First-principles data

| formula | space group | system | method | computed band gap [eV] |
|---|---|---|---|---|
| ordered AlP₀.₈As₀.₂ | I4̄, tetragonal | under biaxial strain of -1% in the (001) plane | HSE06@PBE | 2.16 |
| tetragonal cesium lead triiodide | - | (001)-plane biaxial strain: -4.5%, cell clamped out of plane | B3LYP | 2.05 |
| Si₄C₃Ge | P6₃mc, hexagonal | - | HSE06 | 0.64 |
| Ba3Si2 | P43212 | - | HSE06 | 0.86 |